DFT results

formula & space group & case & theory & result \\
\hline
SrRuAs & No. 129 & - & BEEF-vdW & heat of formation -0.62 eV/atom \\
ScHfAs & No. 129 & on the lattice of ScHfSb & GGA-PBEsol & compression modulus 58 GPa \\